DFT results

Compound	Symmetry	Case	Functional	Result
LiVF4	Cmmm	-	r2SCAN	ΔHf -3.28 eV/atom
Cu5Ge	Cmmm	(100) surface, 7.3 Å film	r2SCAN-L	vacuum work function 4.56 eV